Computed values

Formula; Space group; Case; Functional; Remark; Binding energy of interstitial P to the vacancy (positive if they attract, without zero-point energy) [eV]; Binding energy of interstitial P to the vacancy (positive if they attract, with zero-point energy from r2SCAN) [eV]
NbAl3; I4/mmm; P trapped at a vacancy of Nb, P next to 8 Al; RPBE on rescaled r²SCAN geometries; not checked against measurements; 3.58; 3.60
TiC; Fm-3m; P trapped at a vacancy of C, P next to 6 Ti; RPBE on rescaled r²SCAN geometries; "not checked against measurements; the lowest interstitial has a host atom off its site, which may take a high barrier to reach; in the undisturbed crystal it would dissolve less, bind to vacancies more strongly and perhaps move faster"; 3.38; 3.37